| Compound | Functional | Remark | BDE at 298 K [kJ/mol] |
|---|---|---|---|
| gas-phase reaction BMe2(NEtMe) → BMe2 + NEtMe | CCSD(T)//PBE0-D3(BJ) | not checked against measurements | 518.5 |